Calculated properties

Calculations on AsSc3Se2 [P-3m1] with r2SCAN meta-GGA yield a shear modulus of 53 GPa and a Young's modulus of 131 GPa.

With r2SCAN meta-GGA, we obtain for the thallium titanium oxide Tl2TiO3 [Pnma] a shear modulus of 15 GPa and a Young's modulus of 37 GPa.

With r2SCAN meta-GGA, we obtain for PdCd [P4/mmm] a shear modulus of 46 GPa and a Young's modulus of 124 GPa.

Calculations on Zr2PdSb3 [P-4m2] with r2SCAN+rVV10 yield a shear modulus of 40 GPa and a Young's modulus of 107 GPa.